the strontium vanadium oxide Sr<sub>2</sub>V<sub>2</sub>O<sub>7</sub> (C2/m, #12) was studied in LDA+U, where its CBM effective mass equals 1.92 mₑ.